## (100) WRu₃ surface (I4/mmm), 7.6 Å film
r²SCAN+SOC results
calculated band gap: 0.0 eV

## ordered Ge₀.₅Si₆.₅C (Cm), neutral Si vacancy defect (site 3 of 10), 32-atom cell, from the pure elements
DFT-PBEsol results
formation energy: 1.1 eV

## ScHfCu (P4/nmm)
HSE12s results
density of states within about 0.2 eV of the Fermi level: 0.750 states/eV per atom

## Y₃Sc₅N₈ (C2/m), neutral Sc vacancy defect (site 1 of 3), 32-atom cell
DFT (LDA) results
remark: doubtful: the moment doesn't fit the electron count, so bands are partly filled on this k-mesh
net spin moment of the cell: 1.817 μB
largest spin moment on one atom: 0.384 μB

## (10-10) RuZn₂Si surface (P6₃/mmc), 6.9 Å film
DFT-HSE06 results
remark: doubtful: it includes the strain energy of another functional's geometry
surface energy: 1.9 J/m²

## (001) CsHg₂GaTe₄ surface (I222), 4.7 Å film
DFT-HSE06 results
calculated smallest direct gap: 2.828 eV

## Ag₂₃AuSn₈ (P4/mmm)
rev-vdW-DF2 results
remark: doubtful
density of states within about 0.4 eV of the Fermi level: 0.289 states/eV per atom

## (110) Mo₂RuCu surface (P4mm), 9.0 Å film
HISS results
density of states within about 0.2 eV of the Fermi level: 0.599 states/eV per atom

## AlBiO₄ (Cmmm), neutral Al vacancy defect, 24-atom cell, from the pure elements
DFT-r2SCAN results
formation energy: 13.8 eV

## SnGe4Si (Cm), neutral Sn-on-Ge antisite (site 8 of 8), 36-atom cell, from the pure elements
DFT-r2SCAN results
remark: doubtful: it includes the strain energy of another functional's geometry
formation energy: 0.2 eV

## ordered InAl₀.₅Ga₁.₅NAs₂ (P1)
PET-OMat-S (machine-learned potential) results
shear modulus (Hill average): 38.43 GPa
Young's modulus (Hill average): 97.97 GPa
highest zone-centre vibration of the computed cell: 647.3 cm⁻¹
energy of mixing from InAl2NAs2 and InGa2NAs2 in the Cm structure: 5.811 meV/atom
Poisson's ratio (Hill average): 0.275
Vickers hardness (empirical estimate): 5.803 GPa

## Sb8Se5STe6 (Cm)
N12 results
remark: doubtful: it includes the strain energy of another functional's geometry
formation energy: -0.1 eV per atom

## YPt5Al2 (I4/mmm), (100) surface, 10.2 Å film
MACE-MPA-0 (machine-learned potential) results
surface energy: 1.5 J/m²

## BaSrMnO₄ (I4mm), Y substituting for Sr, 1 in 4
r²SCAN+rVV10 results
net spin moment of the cell: 1 μB
largest spin moment on one atom: 2.999 μB

## ordered In₀.₈₇₅Ga₀.₁₂₅P₀.₇₅Sb₀.₂₅ (Cm), neutral P vacancy defect (site 4 of 4), 32-atom cell, from the pure elements
DFT-PBEsol results
formation energy: 2.3 eV

## BeTe (F-43m)
DFT-r2SCAN results
hole mass (harmonic mean over directions): 0.285 m_e